First-principles data

## ordered Ga0.5Al0.5N (P3m1, No. 156)
r²SCAN+D3(BJ) results
calculated band gap: 3.21 eV

## HfZr2NbO8 (C222, No. 21)
SevenNet-0 (machine-learned potential) results
bulk modulus: 154 GPa